Calculated properties

r2SCAN+U ΔSCF, scaled to measurement predicts that SrAlSiN3 in Pmc21 has a Ce³⁺ 4f→5d_1 excitation energy of 2.68 eV and an Eem(Ce³⁺, 5d → 4f) of 2.26 eV. r2SCANh predicts that tetragonal InTi15O32 in #115 has an atomic volume of 11.5 Å^3/atom.